First-principles data

1. wurtzite AlN with Ca on 8.33% of the cation sites and Hf on 8.33% of the cation sites, (0001) film at 0% biaxial strain, one quasi-random Al40Ca4Hf4N48 cell, lowest unconstrained path found for polarization reversal in 48 formula units: HSE06 on r2SCAN+rVV10 geometries (remark: not checked against measurements) transition-state energy for polarization switching, relative to the initial polar state 70.4 meV per formula unit
2. amorphous In-Ga-Zn-O (In:Ga:Zn = 2:3:1), O atom (bonded to 3 In and 1 Ga; 2.88 Å from the defect) at interstitial H (charge +1; as a hydroxyl; nearest metals Ga at 2.4 Å, In at 2.5 Å, Ga at 2.5 Å, Ga at 2.8 Å and Ga at 3.0 Å): LAK on r2SCAN geometries (remark: such values missed their lab check; a learned potential made the glass; includes a lasting rearrangement of the glass) ¹⁷O QCC (C_Q) -2.96 MHz